First-principles data

Compound; Space group; Method; Result
La₃Ag; Imm2, orthorhombic; r²SCAN; "elastic constant (C11) 53.5 GPa; elastic constant (C12) 18.7 GPa; elastic constant (C13) 27.5 GPa; elastic constant (C22) 50.5 GPa; elastic constant (C23) 32.0 GPa; elastic constant (C33) 51.5 GPa"
AgSbTe; C2/m, monoclinic; r2SCAN+rVV10; "field gradient Vzz (Te) 32.8 ×10²¹ V/m²; field gradient's asymmetry (Te) 0.47"